DFT results

| compound | symmetry | theory | formation energy per atom [eV per atom] |
|---|---|---|---|
| V2PdAuNi8 | P-4m2 | MACE-MPA-0 (machine-learned potential) | -0.07 |
| TaMnIrNi | Pmmm, No. 47 | WC | -0.37 |